## amorphous HfO2 with 6.7 OH per nm², reaction [C7H7N]H* + Hf(NMe2)4 → [C7H7N]Hf(NMe2)3* + HNMe2 (Hf(NMe2)4 = tetrakis(dimethylamido)hafnium) at a full inhibitor layer of p-toluidine (bound by toluidine + OH* → C7H8N* + H2O; 4.2 per nm²), less one molecule per cell,, 1.19 nm² cell, gas at 10 Pa
transition-state theory on r2SCAN+rVV10 results
remark: not checked against measurements; an unconfirmed saddle; one patch of a glass that a learned potential made; other bonds change too; with estimated vibrations
Arrhenius parameter Ea for the rate constant from the adsorbed state at 250 °C: 1.98 eV
log₁₀ of the Arrhenius prefactor for the surface reaction starting from the adsorbed state, in s⁻¹, at 250 °C: 9.1
common logarithm of the forward reaction rate coefficient (per second, from the adsorbed state) at 250 °C: -10.1
log kb (base 10, backward reaction, s⁻¹) at 250 °C: 8.9
log10 γ (γ = reaction probability per collision) at 250 °C: -21.1